DFT results

BiAl(BO3)2 (space group C2), Li at an interstitial site (Li_i)
functional: r²SCAN
binding energy Eb of one inserted Li atom: 0.55 eV
insertion voltage V_ins (one Li atom added): 0.55 V
effective volume of one added lithium atom: 11.7 Å3
change in total magnetic moment of the cell on adding one Li atom: 1 μ_B